CuAl (221) surface [Pm-3m, No. 221] by r2SCAN meta-GGA -> WF 4.46 eV
BaPbOTe [C2/m], (001) surface by r2SCAN meta-GGA -> r2SCAN molecular adsorption energy of H2 -0.07 eV
pyrochlore Y2Ti2O7 by HSE06 hybrid DFT -> calculated smallest valence-to-conduction band separation at the same k-point 4.56 eV, mass density 5.02 g/cm3, signed distance to the hull of all other phases (positive above) -5 meV per atom [measured: density 5030 kg/m³]
Sc4HfN5 (010) surface [Immm, No. 71] by DFT-LDA -> WF 2.87 eV
LiMn(PO4)F [P-1] by r2SCAN+U -> largest atom-resolved magnetic moment 3.39 μB, saturation magnetic polarisation Js 0.00 T, energy advantage of parallel spin alignment over the best alternative arrangement -4 meV per magnetic atom
brezinaite (Cr3S4) [C2/m, No. 12], (100)-oriented surface by r2SCAN meta-GGA (remark: on (100), next to S) -> r2SCAN activation energy for H2 dissociation from the gas phase 1.955 eV, H2 dissociation TS energy (r2SCAN) 1.95 eV
Sc6Pd7Ga16 (111) surface [Fm-3m, No. 225] by r2SCAN meta-GGA -> surface energy per unit area 1.23 J/m2
MgNb4O10 (010) surface [P1, No. 1] by r2SCAN meta-GGA (remark: may be polar) -> surface energy per unit area 1.23 J/m2